1. alpha-Al2O3 (space group R-3c), C on Al's site next to La on Al's site, charge +2, spin 1/2, about C1 symmetry, nucleus: Al with 6 O at 1.84 to 1.97 Å, 3.75 Å from the atom with the most spin: DD-PBE0 on HSE06 geometries (remark: the sign means little, as η is near 1) quadrupole coupling constant C_Q(²⁷Al) -1.69 MHz
2. w-AlN, Ge_Al-N_i associate, charge +1, spin 1/2, about Cs symmetry, nucleus: Al with 4 N at 1.84 to 1.88 Å, 2.54 Å from the atom with the most spin, mean of 2 alike: HSE06 hybrid DFT quadrupole coupling constant C_Q(²⁷Al) 10.1 MHz, asymmetry parameter of the electric-field-gradient (EFG) tensor 0.22, Voronoi spin population of the atom 0.025 electrons, s-orbital spin population in the atom's PAW sphere 0.006 electrons, net p-electron spin within the atom's projector augmented-wave sphere 0.017 electrons, N_d↑ − N_d↓ in the atom's PAW sphere 0.009 electrons